DFT results

We ran DFT-r2SCAN on intermetallic SrZrCu₄Al₂ (P6̄m2) and found that its interband imaginary permittivity ε″ at 3 eV is 11 and its interband imaginary permittivity ε″ at 5 eV is 7.6. When intermetallic BaCa₂LaIn₄ (R3̄m) is calculated with DFT-r2SCAN, the interband imaginary permittivity ε″ at 3 eV is 6.7 and the interband imaginary permittivity ε″ at 5 eV is 5.3. We ran DFT-r2SCAN on intermetallic VMnCoRu (F4̄3m) and found that its interband imaginary permittivity ε″ at 0.5 eV is 66, its interband imaginary permittivity ε″ at 0.75 eV is 49, its interband imaginary permittivity ε″ at 1 eV is 44, its interband imaginary permittivity ε″ at 1.25 eV is 34, its interband imaginary permittivity ε″ at 1.5 eV is 38 and its interband imaginary permittivity ε″ at 2 eV is 45. We ran DFT-r2SCAN on the tantalum nickel selenide TaNi₃Se₄ (P4̄3m) and found that its interband imaginary permittivity ε″ at 0.5 eV is 21, its interband imaginary permittivity ε″ at 0.75 eV is 17, its interband imaginary permittivity ε″ at 1 eV is 12, its interband imaginary permittivity ε″ at 1.25 eV is 6.0, its interband imaginary permittivity ε″ at 1.5 eV is 5.1 and its interband imaginary permittivity ε″ at 2 eV is 2.4. When the gold aluminum phosphide Au₄AlP₁₀ (R3m) is calculated with DFT-r2SCAN, the interband imaginary permittivity ε″ at 0.5 eV is 11, the interband imaginary permittivity ε″ at 0.75 eV is 7.7, the interband imaginary permittivity ε″ at 1 eV is 5.5, the interband imaginary permittivity ε″ at 1.25 eV is 3.1, the interband imaginary permittivity ε″ at 1.5 eV is 4.1 and the interband imaginary permittivity ε″ at 2 eV is 6.5. When RhIrCuGe (F-43m) is calculated with DFT-r2SCAN, the interband imaginary permittivity ε″ at 0.5 eV is 13, the interband imaginary permittivity ε″ at 0.75 eV is 17, the interband imaginary permittivity ε″ at 1 eV is 24, the interband imaginary permittivity ε″ at 1.25 eV is 24, the interband imaginary permittivity ε″ at 1.5 eV is 25 and the interband imaginary permittivity ε″ at 2 eV is 18. When VMo4Ir5 (P4/mmm) is calculated with DFT-r2SCAN, the interband imaginary permittivity ε″ at 0.5 eV is 44, the interband imaginary permittivity ε″ at 0.75 eV is 37, the interband imaginary permittivity ε″ at 1 eV is 41, the interband imaginary permittivity ε″ at 1.25 eV is 36, the interband imaginary permittivity ε″ at 1.5 eV is 36 and the interband imaginary permittivity ε″ at 2 eV is 34. When intermetallic Pd₅Au₅Zn₂ (C2/m) is calculated with DFT-r2SCAN, the interband imaginary permittivity ε″ at 3 eV is 9.8 and the interband imaginary permittivity ε″ at 5 eV is 5.5. We ran DFT-r2SCAN on intermetallic Sc₆PdAg₅ (Cmmm) and found that its interband imaginary permittivity ε″ at 3 eV is 7.8 and its interband imaginary permittivity ε″ at 5 eV is 6.9. When Ta₄C₃N (Pm3̄m) is calculated with DFT-r2SCAN, the interband imaginary permittivity ε″ at 3 eV is 4.3 and the interband imaginary permittivity ε″ at 5 eV is 12. We ran DFT-r2SCAN on intermetallic Sc₂CuAg (Fm3̄m) and found that its interband imaginary permittivity ε″ at 3 eV is 8.3 and its interband imaginary permittivity ε″ at 5 eV is 7.8. When Ca2PtGe2Si (Fmmm) is calculated with DFT-r2SCAN, the interband imaginary permittivity ε″ at 3 eV is 12 and the interband imaginary permittivity ε″ at 5 eV is 6.2. We ran DFT-r2SCAN on Mo5As4 (I4/m) and found that its interband imaginary permittivity ε″ at 3 eV is 22 and its interband imaginary permittivity ε″ at 5 eV is 13. We ran DFT-r2SCAN on ordered Mg₀.₅Zn₀.₅Au (P4/mmm) and found that its interband imaginary permittivity ε″ at 0.5 eV is 26, its interband imaginary permittivity ε″ at 0.75 eV is 20, its interband imaginary permittivity ε″ at 1 eV is 20, its interband imaginary permittivity ε″ at 1.25 eV is 23, its interband imaginary permittivity ε″ at 1.5 eV is 23 and its interband imaginary permittivity ε″ at 2 eV is 18. We ran DFT-r2SCAN on Ca2Cu3ZnAs4 (P-4m2) and found that its interband imaginary permittivity ε″ at 0.5 eV is 7.5, its interband imaginary permittivity ε″ at 0.75 eV is 7.9, its interband imaginary permittivity ε″ at 1 eV is 8.1, its interband imaginary permittivity ε″ at 1.25 eV is 5.6, its interband imaginary permittivity ε″ at 1.5 eV is 5.2 and its interband imaginary permittivity ε″ at 2 eV is 9.3. We ran DFT-r2SCAN on the strontium zinc silicide Sr₂ZnSi (Amm2) and found that its interband imaginary permittivity ε″ at 0.5 eV is 16, its interband imaginary permittivity ε″ at 0.75 eV is 22, its interband imaginary permittivity ε″ at 1 eV is 18, its interband imaginary permittivity ε″ at 1.25 eV is 17, its interband imaginary permittivity ε″ at 1.5 eV is 20 and its interband imaginary permittivity ε″ at 2 eV is 10. We ran DFT-r2SCAN on intermetallic NdIr₂ (Fd3̄m) and found that its interband imaginary permittivity ε″ at 0.5 eV is 87, its interband imaginary permittivity ε″ at 0.75 eV is 76, its interband imaginary permittivity ε″ at 1 eV is 61, its interband imaginary permittivity ε″ at 1.25 eV is 58, its interband imaginary permittivity ε″ at 1.5 eV is 49 and its interband imaginary permittivity ε″ at 2 eV is 34. We ran DFT-r2SCAN on Zr8C3O2 (C2/m) and found that its interband imaginary permittivity ε″ at 0.5 eV is 59, its interband imaginary permittivity ε″ at 0.75 eV is 36, its interband imaginary permittivity ε″ at 1 eV is 32, its interband imaginary permittivity ε″ at 1.25 eV is 24, its interband imaginary permittivity ε″ at 1.5 eV is 19 and its interband imaginary permittivity ε″ at 2 eV is 14. We ran DFT-r2SCAN on ordered ZrSiTe₀.₅S₀.₅ (P4mm) and found that its interband imaginary permittivity ε″ at 3 eV is 12 and its interband imaginary permittivity ε″ at 5 eV is 13. When intermetallic La₆Ir₃Au₂ (C2/m) is calculated with DFT-r2SCAN, the interband imaginary permittivity ε″ at 0.5 eV is 79, the interband imaginary permittivity ε″ at 0.75 eV is 37, the interband imaginary permittivity ε″ at 1 eV is 36, the interband imaginary permittivity ε″ at 1.25 eV is 28, the interband imaginary permittivity ε″ at 1.5 eV is 22 and the interband imaginary permittivity ε″ at 2 eV is 11. We ran DFT-r2SCAN on KLi6ZrO6 (R-3m) and found that its interband imaginary permittivity ε″ at 3 eV is 0.30 and its interband imaginary permittivity ε″ at 5 eV is 0.00. We ran DFT-r2SCAN on BaIr4Si4 (I4/m) and found that its interband imaginary permittivity ε″ at 0.5 eV is 18, its interband imaginary permittivity ε″ at 0.75 eV is 28, its interband imaginary permittivity ε″ at 1 eV is 30, its interband imaginary permittivity ε″ at 1.25 eV is 18, its interband imaginary permittivity ε″ at 1.5 eV is 18 and its interband imaginary permittivity ε″ at 2 eV is 17. We ran DFT-r2SCAN on intermetallic YAg₆Al₆ (Immm) and found that its interband imaginary permittivity ε″ at 3 eV is 14 and its interband imaginary permittivity ε″ at 5 eV is 4.8. We ran DFT-r2SCAN on intermetallic ScPd₆Al (P4/mmm) and found that its interband imaginary permittivity ε″ at 0.5 eV is 48, its interband imaginary permittivity ε″ at 0.75 eV is 40, its interband imaginary permittivity ε″ at 1 eV is 26, its interband imaginary permittivity ε″ at 1.25 eV is 28, its interband imaginary permittivity ε″ at 1.5 eV is 24 and its interband imaginary permittivity ε″ at 2 eV is 29. When intermetallic Pd₂Pt₄Bi (C2/m) is calculated with DFT-r2SCAN, the interband imaginary permittivity ε″ at 3 eV is 12 and the interband imaginary permittivity ε″ at 5 eV is 6.4. When GaTh4Se3 (Pm-3m) is calculated with r2SCAN+rVV10, the interband imaginary permittivity ε″ at 3 eV is 7.8 and the interband imaginary permittivity ε″ at 5 eV is 5.1. We ran DFT-r2SCAN on epsilon-W₂C and found that its interband imaginary permittivity ε″ at 0.5 eV is 110, its interband imaginary permittivity ε″ at 0.75 eV is 67, its interband imaginary permittivity ε″ at 1 eV is 40, its interband imaginary permittivity ε″ at 1.25 eV is 27, its interband imaginary permittivity ε″ at 1.5 eV is 22 and its interband imaginary permittivity ε″ at 2 eV is 19. We ran DFT-r2SCAN on Sr2NiPt3Sn4 (P-4m2) and found that its interband imaginary permittivity ε″ at 3 eV is 5.4 and its interband imaginary permittivity ε″ at 5 eV is 6.8. When the hafnium niobium tin carbide Hf₃NbSn₂C₂ (P3m1) is calculated with DFT-r2SCAN, the interband imaginary permittivity ε″ at 3 eV is 15 and the interband imaginary permittivity ε″ at 5 eV is 12. We ran DFT-r2SCAN on the cobalt palladium selenide Co₂PdSe₄ (C2/m) and found that its interband imaginary permittivity ε″ at 0.5 eV is 26, its interband imaginary permittivity ε″ at 0.75 eV is 25, its interband imaginary permittivity ε″ at 1 eV is 30, its interband imaginary permittivity ε″ at 1.25 eV is 27, its interband imaginary permittivity ε″ at 1.5 eV is 23 and its interband imaginary permittivity ε″ at 2 eV is 17. We ran DFT-r2SCAN on YNiAuSi2 (I-4m2) and found that its interband imaginary permittivity ε″ at 0.5 eV is 24, its interband imaginary permittivity ε″ at 0.75 eV is 31, its interband imaginary permittivity ε″ at 1 eV is 24, its interband imaginary permittivity ε″ at 1.25 eV is 17, its interband imaginary permittivity ε″ at 1.5 eV is 14 and its interband imaginary permittivity ε″ at 2 eV is 12. We ran DFT-r2SCAN on the calcium indium nitride Ca₆In₂N (Fm3̄m) and found that its interband imaginary permittivity ε″ at 0.5 eV is 9.3, its interband imaginary permittivity ε″ at 0.75 eV is 3.4, its interband imaginary permittivity ε″ at 1 eV is 1.7, its interband imaginary permittivity ε″ at 1.25 eV is 2.9, its interband imaginary permittivity ε″ at 1.5 eV is 7.0 and its interband imaginary permittivity ε″ at 2 eV is 15.